First-principles data

optB86b-vdW on r2SCAN geometries run on C1 Mo2 (#60), In diffusion by exchange with a vacancy, replacing molybdenum, paired with a molybdenum vacancy, with a < c < b (remark: the same calculation in r2SCAN missed its lab check) finished: activation energy of diffusion at a fixed vacancy concentration = 2.46 eV
DD-PBE0 run on Cl on O's site in amorphous In-Ga-Zn oxide (In:Ga:Zn = 1:1:2), at an O site originally bonded to Zn at 1.93 Å, Zn at 2.01 Å, In at 2.08 Å, Zn at 2.11 Å (remark: a learned potential made the glass; not checked against measurements; one site in one model; includes a lasting rearrangement of the glass) finished: O-vacancy filling reaction energy vs. ½Cl₂ (q_empty = 0, q_filled = +1, EF at CBM, favorable below zero) = -1.16 eV
harmonic transition-state theory on RPBE//rev-vdW-DF2 run on dissociation of adsorbed SiBr₃N(CH₃)₂ into SiBr₂N(CH₃)₂* and Br* on Si-terminated Mo₅Si₃(110) finished: log10 of the reverse rate coefficient in s⁻¹ per surface site at 300 °C, for unit coverages of the reacting species = -0.8, base-10 logarithm of the reactive sticking coefficient at 300 °C = -15.0
HISS run on Zn_Hf near the a-HfO₂/a-InGa₃Zn₂O₈ interface, distance to interface 1 = 0.1 Å, in a-InGa₃Zn₂O₈, O coordination number 6 (remark: one site in one model; includes a wider rearrangement of the stack; involves a charge at which the stack's own anions bond to each other; not converged with the cell's size; its depth differs with its charge; the same calculation in HSE06 missed its lab check) finished: (+1/-2) charge transition level above the VBM of amorphous InGa₃Zn₂O₈ = 2.19 eV
PBEsol ΔSCF on r2SCAN+rVV10 geometries run on clean anatase TiO₂(101), O atom (bonded to C, and to Ti of the surface) of intact adsorbed CoCp(CO)2, areal coverage of 0.86 per square nanometer (remark: not checked against measurements) finished: core-level O 1s binding-energy shift (relative to O bonded to C in gaseous CoCp(CO)2) = -0.21 eV
ωB97M-V/C-PCM//B3LYP-D4 run on Si-O bond breaking by OH⁻(aq) in SiO₂ modeled as a Si(OSiH₃)F₂-OSiH₃ cluster, 6 extra explicit H2O, [etchant] = 1 M, associative pathway (remark: this method missed its lab check) finished: Gibbs free energy of the reactant complex relative to the separated reactants at 25 °C = 37.2 kJ/mol, Gibbs energy of activation for TS1 measured from the separated reactants (Si-O formation and H transfer, 25 °C) = 41.2 kJ/mol, Gibbs free energy of the first intermediate (adduct) relative to the separated reactants at 25 °C = -48.4 kJ/mol, ΔG of TS2 vs. separated reactants (Si–O formation, 25 °C) = -8.8 kJ/mol, G(INT2, adduct) − G(separated reactants) at 25 °C = -13.7 kJ/mol, free energy of the third transition state (2 hydrogen transfers) relative to the isolated reactants at 25 °C = 21.9 kJ/mol
r2SCAN meta-GGA run on an O vacancy near the interface of amorphous La2O3 on amorphous SiO2, 1.5 Å into the amorphous La2O3 from interface 2, at a site bonded to 4 La (remark: one site in one model; a metastable level in HSE06; the glass itself may hold the carrier; a lower electronic state wasn't relaxed; a nearby site is lower; a lower state of another sort isn't counted; not converged with the cell's size; a lower structure may be missing; the same calculation in HSE06 missed its lab check) finished: (+2/0) charge transition level above the VBM of amorphous La₂O₃ = 2.76 eV
HSE06 ΔSCF on r2SCAN+rVV10 geometries run on aminated (001)-oriented monoclinic HfO₂ with surface densities of 3.8 nm⁻² for bridging NH₂ and 3.8 nm⁻² for bridging OH, O atom (in C6O6W; bonded to C, and to 2 Hf of the surface) of reacted W(CO)6 (turned into C6H2NO6W (with NH2 from the slab, on Hf)), areal coverage of 0.95 per square nanometer (remark: its lab check passed, but had no case like this; the surface is metastable, as it has a lower form; other products may be lower) finished: EB(O 1s) (adsorbate-free surface E_vac = 0, calibrated to one experimental line) = 536.32 eV, O 1s relative binding energy (substrate line set to zero) = 1.63 eV
rev-vdW-DF2 with HSE06 band edges run on YAG (Y3Al5O12) (Ia-3d), Gd on Y's site, with the pure elements as reservoirs (remark: the guest's 4f shell is frozen; not checked against measurements) finished: midgap formation energy = 0.36 eV, most stable charge state with the Fermi level at midgap = 0.00 e
LAK on r2SCAN geometries run on amorphous Ga-Zn oxide (Ga:Zn = 1:5), O atom (bonded to 4 Zn; 3.40 Å from the defect) at interstitial H (charge +1; as a hydroxyl; nearest metals Zn at 2.4 Å, Zn at 2.6 Å, Zn at 3.1 Å, Ga at 3.1 Å and Zn at 3.1 Å) (remark: such values missed their lab check; a learned potential made the glass) finished: C_Q (e²qQ/h) of ¹⁷O = 1.29 MHz
PBEsol on rescaled r2SCAN geometries run on N1 Ta2 (#164), freestanding 0.82-nm-diameter nanowire oriented along the [101̄0] direction, 21-atom Ta₁₄N₇ repeat unit (remark: not checked against measurements) finished: formation energy per atom relative to the parent bulk crystal at 0 K = 1.311 eV per atom, energy relative to bulk, normalised to the nominal surface area (T = 0 K) = 3.24 J/m2
r2SCAN meta-GGA run on amorphous mixed oxide of indium, gallium and zinc in the atomic proportions 5:1:6, O atom (bonded to 1 In, 1 Ga and 1 Zn; to 2 In, 1 Ga and 1 Zn without the defect; 3.03 Å from the defect) at interstitial H (charge +1; as a hydroxyl; nearest metals Ga at 2.4 Å, In at 2.6 Å, Zn at 2.9 Å, In at 3.1 Å and In at 3.2 Å) (remark: not checked against measurements; a learned potential made the glass; without the cell's charged background, about 0.2 eV higher per unit of positive charge; with the core hole its sign may differ) finished: initial-state O 1s binding energy relative to the average for oxygen in the defect-free film = -0.23 eV, ΔEB(O 1s, initial state) with respect to the same site in the defect-free cell = -0.43 eV
PBEsol on r2SCAN geometries run on Pd2 Si1 (#189), Ta diffusion by exchange with a vacancy, on the Pd sublattice, in a pair with one Pd vacancy (remark: not checked against measurements) finished: impurity–vacancy binding energy (positive if attractive) = 0.14 eV
rev-vdW-DF2 with HSE06 band edges run on cubic La₂O₃ (#206), H incorporated on the O sublattice, μi = μi(pure element) for every species (remark: not checked against measurements) finished: midgap formation energy = 3.85 eV, most stable charge state with the Fermi level at midgap = 1 e
r2SCAN meta-GGA run on substitutional C on an Si site at the coincidence interface between tetragonal MoSi₂(110) and O-terminated α-quartz SiO₂(0001), 1.59 nm² of interface per solute atom, surface cell ratio 9:7, relative rotation 19°, residual SiO₂ strain 4.4% / 4% (remark: not checked against measurements; an idealized interface, with no sites tried inside the SiO2; the partner has distorted; the solute relaxes over 1 Å off that site) finished: min E_seg vs. substitutional solute in bulk MoSi₂ (E_seg < 0: segregation favored) = -2.29 eV
r2SCAN on r2SCAN+rVV10 geometries run on clean (111) surface of rhodium, Cl atom (in Cl2MoO; bonded to Mo) of reacted MoOCl4 (split into Cl2MoO (on Rh) and 2 × Cl (on Rh)), areal coverage of 1.01 per square nanometer (remark: other products may be lower) finished: ground-state q_Bader(Cl) = -0.50 e, final-state Bader charge of Cl, including the core-hole charge = 0.03 e, core-hole-induced increase in the adsorbate's Bader electron count (overestimates CT) = 0.87